First-principles data

According to r²SCAN, MoCuAl4 (I4/mmm) has a density of states within about 0.4 eV of the Fermi energy of 0.162 states/eV per atom.